TaIrGe in F-43m; SCAN+rVV10; hole mass (harmonic mean over directions): 0.594 m_e
S3 Se3 Sn2 Ti1 in No. 156; SCAN; hole mass (harmonic mean over directions): 0.224 m_e
Ba1 Mg1 Te2 in No. 160; rev-vdW-DF2; hole mass (harmonic mean over directions): 0.273 m_e
As1 Ca3 Na3 Sb2 in No. 189; rVV10; hole mass (harmonic mean over directions): 0.258 m_e; shear modulus (Hill average): 24.51 GPa; Young's modulus (Hill average): 59.50 GPa; elastic constant C11: 64.64 GPa; elastic constant C12: 18.29 GPa
Ge3 In4 O14 Si1 in No. 1; r2SCAN+D3(BJ) (remark: doubtful: the cell isn't fully relaxed); hole mass (harmonic mean over directions): 1.716 m_e; energy of mixing from In2Si2O7 and In2Ge2O7 in the P21/c structure: 3.706 meV/atom
Hg1 Mg1 Te2 in No. 38; DFT (PBEsol); hole mass (harmonic mean over directions): 0.191 m_e; shear modulus (Hill average): 9.29 GPa; Young's modulus (Hill average): 24.19 GPa; highest zone-centre vibration of the computed cell: 261.9 cm⁻¹; Poisson's ratio (Hill average): 0.302; longitudinal speed of sound in a polycrystal: 2.338 km/s
Al1 B1 Ga4 N6 in No. 146; mBEEF; hole mass (harmonic mean over directions): 0.774 m_e
Na1 S1 Se1 Y1 in No. 65; DFT (PBEsol); hole mass (harmonic mean over directions): 0.386 m_e; shear modulus (Hill average): 33.30 GPa; Young's modulus (Hill average): 83.60 GPa; Poisson's ratio (Hill average): 0.255; longitudinal speed of sound in a polycrystal: 5.054 km/s
BeAg2SiS4 in I-4; DFT (r2SCAN); hole mass (harmonic mean over directions): 0.944 m_e
Al4 As2 P1 Sb1 in No. 111; DFT (r2SCAN); hole mass (harmonic mean over directions): 0.269 m_e
As1 Ge2 P2 Sb1 Zn2 in No. 1; DFT (r2SCAN); hole mass (harmonic mean over directions): 0.142 m_e; highest zone-centre vibration of the computed cell: 363.8 cm⁻¹; energy of mixing from ZnGePAs and ZnGePSb in the Cc structure: 12.28 meV/atom
Bi2 Mg1 O6 in No. 12; r2SCAN+D3(BJ) (remark: doubtful); hole mass (harmonic mean over directions): 0.766 m_e